With r2SCAN+rVV10, we obtain for an F atom (bonded to Mo; accepting an H bond from O; one of 5 alike) of intact adsorbed MoF6 on hydroxylated α-Al$_{2}$O$_{3}$(0001) slab carrying 15.3 bridging OH groups per square nanometer of surface (surface coverage 0.73 nm⁻²) (remark: a bond of the surface opens) an interatomic distance between bonded F and Mo atoms of 1.91 Å, an accepted H-bond length (H···acceptor, O donor) of 1.93 Å and a height above the topmost non-hydrogen atom of the adsorbate-free surface of 2.4 Å.
With r2SCAN+rVV10, we obtain for an F atom (in F4Mo; bonded to Mo, and to Ti of the surface; one of 2 alike) of reacted MoF6 (split into F4Mo (on Si and Ti) and 2 × F (on Ti)) on pristine (001) facet of C54-type TiSi$_{2}$ (surface coverage 0.64 nm⁻²) (remark: the thin slab distorts; the surface is metastable, as it has a lower form; other products may be lower) an interatomic distance between bonded F and Mo atoms of 2.07 Å, a F–Ti bond length to the surface of 1.98 Å and a height above the topmost non-hydrogen atom of the adsorbate-free surface of 2.0 Å.